PBEsol gives a (11-20)-oriented surface of gamma-MoC in P-6m2 (slab thickness = 8.7 Å) a mean NN distance of 2.113 Å, a film thickness measured between the outermost atomic centers of 7.043 Å and a shortest interatomic distance of 2.018 Å.
PBEsol gives a (1 1 0)-oriented surface of CuSn4 in Ccce (slab thickness = 11.1 Å) a mean NN distance of 2.655 Å, a film thickness measured between the outermost atomic centers of 10.04 Å and a shortest interatomic distance of 2.627 Å.
PBE predicts that a (0 1 0)-oriented surface of Pt2GeSi in Pmc21 (slab thickness = 12.1 Å) has a mean NN distance of 2.420 Å, a film thickness measured between the outermost atomic centers of 10.68 Å and a shortest interatomic distance of 2.341 Å.
PBE+D3(BJ) predicts that a 2D form of BiSb3Te6 in Cm (1-layer) has a mean NN distance of 3.020 Å, a height difference Δz between the highest and lowest atoms of 7.476 Å, an a-axis lattice constant of 4.263 Å and a b of 7.395 Å.
PBEsol gives the (100) surface of TaMnGe4 in C2/m (12.4 Å film) a mean NN distance of 2.596 Å, a film thickness measured between the outermost atomic centers of 10.98 Å and a shortest interatomic distance of 2.500 Å.
PBE+D3(BJ) predicts that a 2D form of VOCl in Pmmn (1-layer) has a mean NN distance of 2.082 Å, a height difference Δz between the highest and lowest atoms of 5.202 Å, an a-axis lattice constant of 3.324 Å and a b of 3.730 Å.
PBE predicts that a (11-20)-oriented surface of Au2CdHfSn2 in R3m (slab thickness = 4.6 Å) has a mean NN distance of 2.771 Å, a film thickness measured between the outermost atomic centers of 2.710 Å and a shortest interatomic distance of 2.652 Å.
PBE predicts that the (10-10) surface of NaNbS2 in P63/mmc (11.8 Å film) has a mean NN distance of 2.550 Å, a film thickness measured between the outermost atomic centers of 10.85 Å and a shortest interatomic distance of 2.449 Å.
PBEsol predicts that a (11-20)-oriented surface of SrCaO2 in P-6m2 (slab thickness = 3.4 Å) has a mean NN distance of 2.229 Å, a film thickness measured between the outermost atomic centers of 1.934 Å and a shortest interatomic distance of 2.195 Å.
PBE gives a (11-20)-oriented surface of NiCoSi4 in R-3m (slab thickness = 5.7 Å) a mean NN distance of 2.313 Å, a film thickness measured between the outermost atomic centers of 3.872 Å and a shortest interatomic distance of 2.296 Å.
PBE gives a 2D form of Pb2Sn2I3Br5 (remark: doubtful: the cells may differ in a second way, such as a distortion that only some of them made, so their differences needn't come from the stated change) a mean NN distance of 3.004 Å, an a-axis lattice constant of 9.135 Å, a b of 15.55 Å, an average bond length from Br to its 3 closest atoms of 3.065 Å and an average bond length from I to its 3 closest atoms of 3.260 Å.
PBEsol predicts that a (1 0 0)-oriented surface of PdNi5 in C2/m (slab thickness = 3.8 Å) has a mean NN distance of 2.358 Å, a film thickness measured between the outermost atomic centers of 2.312 Å and a shortest interatomic distance of 2.311 Å.
PBEsol predicts that the (110) surface of ZrPtGe in F-43m (6.5 Å film) has a mean NN distance of 2.582 Å, a film thickness measured between the outermost atomic centers of 4.384 Å and a shortest interatomic distance of 2.526 Å.
LDA gives a (1 1 0)-oriented surface of CoNiAl2 in P4/mmm (slab thickness = 11.9 Å) a mean NN distance of 2.394 Å, a film thickness measured between the outermost atomic centers of 10.12 Å and a shortest interatomic distance of 2.335 Å.
rev-vdW-DF2 predicts that a 2D form of MnTiSe3 in R3m (2L) (remark: not the ground state) has a mean NN distance of 2.536 Å, a height difference Δz between the highest and lowest atoms of 15.60 Å and a mean interlayer d-spacing of 9.274 Å.
LDA gives the (110) surface of TiCo2Mn in Fm-3m (6.0 Å film) a mean NN distance of 2.379 Å, a film thickness measured between the outermost atomic centers of 4.174 Å and a shortest interatomic distance of 2.305 Å.
PBEsol gives a (1 1 0)-oriented surface of Ag (slab thickness = 7.2 Å) a mean NN distance of 2.802 Å, a film thickness measured between the outermost atomic centers of 5.593 Å and a shortest interatomic distance of 2.796 Å.
PBE+D3(BJ) predicts that a 2D form of tetragonal AgI in P4/nmm (2L) has a mean NN distance of 2.897 Å and a mean interlayer d-spacing of 6.409 Å.
PBEsol gives a (1 1 0)-oriented surface of rocksalt NbC (slab thickness = 9.4 Å) a mean NN distance of 2.158 Å, a film thickness measured between the outermost atomic centers of 7.856 Å and a shortest interatomic distance of 2.080 Å.
LDA predicts that a (1 0 0)-oriented surface of FeCoNi in Imm2 (slab thickness = 6.0 Å) has a mean NN distance of 2.335 Å, a film thickness measured between the outermost atomic centers of 4.677 Å and a shortest interatomic distance of 2.288 Å.
PBE predicts that the (110) surface of zinc-blende AlP in F-43m (5.8 Å film) has a mean NN distance of 2.356 Å, a film thickness measured between the outermost atomic centers of 4.262 Å and a shortest interatomic distance of 2.337 Å.
PBEsol gives a (1 0 0)-oriented surface of Hf4AgCu in C2/m (slab thickness = 22.7 Å) a mean NN distance of 2.845 Å, a film thickness measured between the outermost atomic centers of 20.55 Å and a shortest interatomic distance of 2.756 Å.
PBE predicts that the (110) surface of TiVSi4 in F222 (4.1 Å film) has a mean NN distance of 2.429 Å, a film thickness measured between the outermost atomic centers of 3.137 Å and a shortest interatomic distance of 2.392 Å.
PBE gives a (0 1 0)-oriented surface of FeNiB2 in Pmn21 (slab thickness = 5.2 Å) (remark: doubtful) a mean NN distance of 1.918 Å, a film thickness measured between the outermost atomic centers of 4.047 Å and a shortest interatomic distance of 1.803 Å.